We ran DFT (r2SCAN) on interstitial Cl at the 30° Shockley partial in Si (Fd-3m) (Burgers vector 1/6⟨112⟩, line along ⟨110⟩, glide plane (111), core structure: glide set, with its core atoms paired along the line, one defect per 15.4 Å of line) (remark: this method missed its lab check) and found that its binding energy to the dislocation (positive = attractive) for a mid-gap Fermi level, charge state -1 at the core and +1 in the bulk is 2.20 eV and its E_b to the dislocation (q = +1, E_b > 0 attractive) is 1.70 eV.

We ran dielectric-dependent r2SCAN hybrid on r2SCAN geometries on S on C's site at the C core of the basal 30° Shockley partial in SiC (silicon carbide) (#186) (4H polytype, Burgers vector 1/3⟨1-100⟩, line along ⟨11-20⟩, glide plane (0001), core structure: glide set, with its core atoms paired along the line, one defect per 12.3 Å of line) (remark: the same calculation in r2SCAN missed its lab check in Si) and found that its binding energy to the dislocation (positive = attractive) for a mid-gap Fermi level, charge state 0 at the core and +2 in the bulk is 2.16 eV.

When S on As's site at the Ga core of the Lomer edge dislocation in GaAs (gallium(III) arsenide) (#216) (Burgers vector 1/2⟨110⟩, line along ⟨110⟩, glide plane (001), core structure: 5/7 ring, one defect per 16.0 Å of line) is calculated with HSE06 on r2SCAN geometries (remark: the same calculation in r2SCAN missed its lab check in Si; includes the potential of a charged line, which depends on the cell; the crystal between the cell's cores is strongly sheared), the binding energy to the dislocation (positive = attractive) at a Fermi level 0.28 eV above the VBM is 1.10 eV and the binding energy to the dislocation (positive = attractive) at a Fermi level 0.69 eV above the VBM is 1.10 eV.

When Hf on Ta's site at the 1/2⟨111⟩ edge dislocation in Ta (tantalum metal) (#229) (b = 1/2⟨111⟩, line direction ⟨112⟩, slip plane (110), defect spacing of 8.0 Å along the line) is calculated with DFT (PBEsol) (remark: the same calculation in r2SCAN missed its lab check), the E_b to the dislocation, positive if attractive is 0.52 eV.

When Fe on Cu's site at the 1/2⟨110⟩ edge dislocation in Cu (Fm-3m) (Burgers vector 1/2⟨110⟩, line along ⟨112⟩, glide plane (111), one defect per 8.7 Å of line) is calculated with RPBE on PBEsol geometries (remark: the same calculation in r2SCAN missed its lab check; only the best place tried, as it's hardly bound or is repelled), the E_b to the dislocation, positive if attractive is -0.01 eV.

We ran r2SCAN on PBEsol geometries on Mn on Rh's site at the 1/2⟨110⟩ 60° dislocation in Rh (metallic rhodium) (#225) (b = 1/2⟨110⟩, line direction ⟨110⟩, slip plane (111), defect spacing of 8.0 Å along the line) (remark: this method missed its lab check in other metals) and found that its E_b to the dislocation, positive if attractive is 0.11 eV.

We ran DFT (r2SCAN) on Ge on Ga's site at the threading edge (a-type) dislocation in GaN (gallium(III) nitride) (#186) (Burgers vector 1/3⟨11-20⟩, line along [0001], glide plane (1-100), core structure: 5/7 ring, one defect per 10.4 Å of line) (remark: this method missed its lab check in Si) and found that its E_b to the dislocation (q = +1, E_b > 0 attractive) is 0.83 eV.

We ran DFT (PBEsol) on Rh on W's site at the 1/2⟨111⟩ edge dislocation in W (tungsten) (#229) (b = 1/2⟨111⟩, line direction ⟨112⟩, slip plane (110), defect spacing of 7.7 Å along the line) (remark: the same calculation in r2SCAN missed its lab check) and found that its E_b to the dislocation, positive if attractive is 1.48 eV.

When interstitial S at the 1/2⟨111⟩ screw dislocation in Mo (molybdenum) (#229) (b = 1/2⟨111⟩, line direction ⟨111⟩, defect spacing of 8.1 Å along the line) is calculated with r2SCAN on PBEsol geometries (remark: this method missed its lab check in other metals), the E_b to the dislocation, positive if attractive is 3.64 eV.

We ran DFT (PBEsol) on P on Ru's site at the basal ⟨a⟩ edge dislocation in Ru (ruthenium metal) (#194) (dislocation with 1/3⟨11-20⟩ Burgers vector on the (0001) slip plane, line parallel to ⟨1-100⟩, supercell length 9.3 Å per defect along the line) (remark: the same calculation in r2SCAN missed its lab check in other metals) and found that its E_b to the dislocation, positive if attractive is 2.02 eV.

We ran r2SCAN on PBEsol geometries on Si on Nb's site at the 1/2⟨111⟩ edge dislocation in Nb (niobium metal) (#229) (b = 1/2⟨111⟩, line direction ⟨112⟩, slip plane (110), defect spacing of 8.0 Å along the line) (remark: this method missed its lab check in other metals) and found that its E_b to the dislocation, positive if attractive is 0.75 eV.

We ran HSE06 on r2SCAN geometries on O on C's site at the 90° Shockley partial in C (Fd-3m) (Burgers vector 1/6⟨112⟩, line along ⟨110⟩, glide plane (111), core structure: glide set, with the double-period reconstruction, one defect per 10.1 Å of line) (remark: the same calculation in r2SCAN missed its lab check in Si) and found that its binding energy to the dislocation (positive = attractive) at a Fermi level 0.01 eV above the VBM is 2.06 eV and its binding energy to the dislocation (positive = attractive) at a Fermi level 4.81 eV above the VBM is 4.21 eV.

When Re on Ir's site at the 1/2⟨110⟩ 60° dislocation in Ir (iridium) (#225) (b = 1/2⟨110⟩, line direction ⟨110⟩, slip plane (111), defect spacing of 8.1 Å along the line) is calculated with r2SCAN on PBEsol geometries (remark: this method missed its lab check in other metals), the E_b to the dislocation, positive if attractive is 0.16 eV.